Formula & Symmetry & Case & Functional & Remark & Work function [eV] \\
\hline
Ni5Ge (nickel germanide) & No. 65 & (010) face, t_film = 15.5 Å & HSE06 & doubtful: the cells may be in different spin or electronic states, so their differences needn't come from the stated change & 4.64 \\
Ti-V-Ir compound Ti2V2Ir & No. 139 & (101) face, t_film = 11.9 Å & optPBE-vdW & - & 3.47 \\
YCo2Ge2 (yttrium cobalt germanide) & No. 129 & (100) face, t_film = 4.0 Å & r²SCAN+rVV10 & - & 4.21 \\
IrNi5 & Amm2 & (010) surface, 7.6 Å film & HSE06 & doubtful: the k-mesh, or the interpolation on it, may be too coarse & 4.08 \\
Nb3ReSe8 & Cm & sheet, 2 layers & HSEsol & doubtful: this k-mesh is coarse for a metal & 5.41 \\
La2AlSi (lanthanum aluminum silicide) & No. 11 & (100) face, t_film = 11.7 Å & r²SCAN+D4 & - & 3.52 \\
Sc2C (scandium carbide) & No. 164 & (11-20) face, t_film = 9.9 Å & HSEsol & - & 3.03 \\
CeAgAs2 (cerium silver arsenide) & No. 129 & (100) face, t_film = 4.0 Å & PBEsol+SOC & - & 4.10 \\
ordered Ta0.5Nb0.5NiAl2(010) & No. 8 & t_film = 7.5 Å & BEEF-vdW & - & 4.35 \\
Sr-Pt-In compound Sr2PtIn6 & No. 164 & (10-10) face, t_film = 22.8 Å & HSE06 & - & 3.12 \\
ordered Zr0.5Ti0.5Pd & - & (110) surface slab, roughly 13 angstroms thick, using the ordered phase's crystallographic axes, outermost palladium atoms replaced by nickel & PBEsol & - & 3.71 \\
LaIr2GeSi(100) & No. 107 & t_film = 4.1 Å & HSE06 & doubtful & 4.14 \\
HfTiAuN (hafnium titanium gold nitride) & No. 63 & (001) face, t_film = 4.3 Å & TM & - & 3.87 \\
Sc-Zr-Zn compound ScZr2Zn6 & - & (10-10) surface slab, t_film ≈ 13 Å, surface ∥ parent {11-20}_hex, Mg replacing the outermost Zn & r²SCAN & - & 3.89 \\
Zr2CoNi & P21/m & (010) surface, 4.0 Å film & r²SCAN & - & 3.93 \\
SrPt2Si (strontium platinum silicide) & No. 180 & (11-20) face, t_film = 7.2 Å & HSE06 & - & 3.69 \\
Pt-Au-Sn compound Pt2AuSn4 & - & (0001) surface slab, ~9 Å thick, indexed on the ordered crystal's axes & WC & - & 4.03 \\
LaZrAs & P4/nmm & (100) surface, 10.4 Å film & mBEEF & - & 3.24 \\
CoNiInSb (cobalt nickel indium antimonide) & No. 4 & (100) face, t_film = 14.6 Å & r²SCAN & - & 4.44 \\
Nb2CoSi2 (niobium cobalt silicide) & No. 12 & (010) face, t_film = 5.5 Å & r²SCAN & - & 4.48 \\
ordered GaP0.5As0.5 & - & (0001) surface slab, roughly 13 Å in thickness, outermost Ga sites occupied by In & HSE06 & doubtful: this k-mesh is coarse for a metal & 4.63 \\
HfNiGe2 (hafnium nickel germanide) & No. 129 & (100) face, t_film = 9.5 Å & HISS+SOC & - & 4.40 \\
Hf2WSi2 (hafnium tungsten silicide) & No. 127 & (100) face, t_film = 13.2 Å & r²SCAN+rVV10+SOC & - & 4.20 \\
Mg-Sc-Ni compound MgScNi & - & (001) surface slab, roughly 8 angstroms thick, using the ordered phase's crystallographic axes, outermost magnesium atoms replaced by zinc & HSE06 & - & 3.48 \\